DFT results

Within DFT (r2SCAN), TiCoNiPt [Pmmm] is found to have a L* (CIELAB colour) of 86, a CIELAB a* (+ red, − green) of 1, a b* of 1 and a C* (CIELAB color) of 1.
Al₂Ba₂Ge₃ [#12] was studied in DFT (r2SCAN), where its L* (CIELAB colour) equals 70, its CIELAB a* (+ red, − green) equals 2, its b* equals -2 and its C* (CIELAB color) equals 3.
Mo₅W₇ [#12] was studied in DFT (r2SCAN), where its L* (CIELAB colour) equals 80, its CIELAB a* (+ red, − green) equals 0.00, its b* equals 2 and its C* (CIELAB color) equals 2.
Within DFT (r2SCAN), Mo2MnFe3 [P63/mmc] is found to have a L* (CIELAB colour) of 83, a CIELAB a* (+ red, − green) of 0.00, a b* of 1 and a C* (CIELAB color) of 1.
Within DFT (r2SCAN), Ni₉VMg₂ [#123] is found to have a L* (CIELAB colour) of 87, a CIELAB a* (+ red, − green) of 0.00, a b* of 2 and a C* (CIELAB color) of 2.
In₂Au₄AgCa [#166] was studied in DFT (r2SCAN), where its L* (CIELAB colour) equals 87, its CIELAB a* (+ red, − green) equals 6, its b* equals 5 and its C* (CIELAB color) equals 8.
Within DFT (r2SCAN), Y₄SiS₃ [#139] is found to have a L* (CIELAB colour) of 61, a CIELAB a* (+ red, − green) of -2, a b* of 2 and a C* (CIELAB color) of 3.
WRu2Pt4 [C2/m] was studied in DFT (r2SCAN), where its L* (CIELAB colour) equals 86, its CIELAB a* (+ red, − green) equals 1, its b* equals 1 and its C* (CIELAB color) equals 1.
Within DFT (r2SCAN), BiSr₆O₈ [#225] is found to have a L* (CIELAB colour) of 43, a CIELAB a* (+ red, − green) of -7, a b* of 6 and a C* (CIELAB color) of 10.
Within DFT (r2SCAN), Rh₅HfAs [#123] is found to have a L* (CIELAB colour) of 78, a CIELAB a* (+ red, − green) of 1, a b* of -5 and a C* (CIELAB color) of 5.
PtNiY [#189] was studied in DFT (r2SCAN), where its L* (CIELAB colour) equals 80, its CIELAB a* (+ red, − green) equals -1, its b* equals 0.00 and its C* (CIELAB color) equals 1.
Zn₄Ag₂Sr [#139] was studied in DFT (r2SCAN), where its L* (CIELAB colour) equals 78, its CIELAB a* (+ red, − green) equals 2, its b* equals -6 and its C* (CIELAB color) equals 6.
Pd₂MgCa₂ [#71] was studied in DFT (r2SCAN), where its L* (CIELAB colour) equals 79, its CIELAB a* (+ red, − green) equals 9, its b* equals 7 and its C* (CIELAB color) equals 12.
Within DFT (r2SCAN), La2Ag3Ga5 [Ibam] is found to have a L* (CIELAB colour) of 78, a CIELAB a* (+ red, − green) of 0.00, a b* of 3 and a C* (CIELAB color) of 3.
NiSr₂Ge₃ [#25] was studied in DFT (r2SCAN), where its L* (CIELAB colour) equals 71, its CIELAB a* (+ red, − green) equals 3, its b* equals -1 and its C* (CIELAB color) equals 3.
Within DFT (r2SCAN), Y₈CN₃S₃ [#166] is found to have a L* (CIELAB colour) of 55, a CIELAB a* (+ red, − green) of -5, a b* of 10 and a C* (CIELAB color) of 11.
Within DFT (r2SCAN), AgTaTi₂ [#123] is found to have a L* (CIELAB colour) of 81, a CIELAB a* (+ red, − green) of 2, a b* of 5 and a C* (CIELAB color) of 5.
Within DFT (r2SCAN), AuNiBa₂N [#123] is found to have a L* (CIELAB colour) of 70, a CIELAB a* (+ red, − green) of -4, a b* of 16 and a C* (CIELAB color) of 16.
Within DFT (r2SCAN), SnNi₄Ca [#216] is found to have a L* (CIELAB colour) of 74, a CIELAB a* (+ red, − green) of 0.00, a b* of 2 and a C* (CIELAB color) of 2.
In₄Pd₂YLa [#38] was studied in DFT (r2SCAN), where its L* (CIELAB colour) equals 79, its CIELAB a* (+ red, − green) equals -1, its b* equals 2 and its C* (CIELAB color) equals 3.
Within DFT (r2SCAN), Ni₂YSrP₂ [#164] is found to have a L* (CIELAB colour) of 74, a CIELAB a* (+ red, − green) of -5, a b* of 20 and a C* (CIELAB color) of 21.
AuCu₄Sr₂Sb₃ [#115] was studied in DFT (r2SCAN), where its L* (CIELAB colour) equals 72, its CIELAB a* (+ red, − green) equals 7, its b* equals 0.00 and its C* (CIELAB color) equals 7.
Within DFT (r2SCAN), PtScCa [#129] is found to have a L* (CIELAB colour) of 78, a CIELAB a* (+ red, − green) of 0.00, a b* of 24 and a C* (CIELAB color) of 24.
Within DFT (r2SCAN), Ga₂Ag₄La₃ [#12] is found to have a L* (CIELAB colour) of 81, a CIELAB a* (+ red, − green) of -1, a b* of 11 and a C* (CIELAB color) of 11.
Within DFT (r2SCAN), Al₂NiTa₆ [#189] is found to have a L* (CIELAB colour) of 79, a CIELAB a* (+ red, − green) of -1, a b* of 2 and a C* (CIELAB color) of 3.
LaNi4Zn2 [I4/mmm] was studied in DFT (r2SCAN), where its L* (CIELAB colour) equals 82, its CIELAB a* (+ red, − green) equals -1, its b* equals 3 and its C* (CIELAB color) equals 4.
Tl₅Dy₃ [#63] was studied in DFT (r2SCAN), where its L* (CIELAB colour) equals 81, its CIELAB a* (+ red, − green) equals 1, its b* equals 2 and its C* (CIELAB color) equals 2.
GdNi7O12 [Im-3] was studied in r²SCAN+U, where its L* (CIELAB colour) equals 58, its CIELAB a* (+ red, − green) equals 6, its b* equals -3 and its C* (CIELAB color) equals 7.
Within DFT (r2SCAN), La₁₂GeSi₆ [#204] is found to have a L* (CIELAB colour) of 79, a CIELAB a* (+ red, − green) of -2, a b* of 6 and a C* (CIELAB color) of 6.
Ba2PdPt3Zn4 [P-4m2] was studied in DFT (r2SCAN), where its L* (CIELAB colour) equals 77, its CIELAB a* (+ red, − green) equals 7, its b* equals 3 and its C* (CIELAB color) equals 8.
YGa3 [R-3m] was studied in DFT (r2SCAN), where its L* (CIELAB colour) equals 86, its CIELAB a* (+ red, − green) equals 0.00, its b* equals 1 and its C* (CIELAB color) equals 1.
AuTiSc₂O [#123] was studied in DFT (r2SCAN), where its L* (CIELAB colour) equals 78, its CIELAB a* (+ red, − green) equals -2, its b* equals 4 and its C* (CIELAB color) equals 4.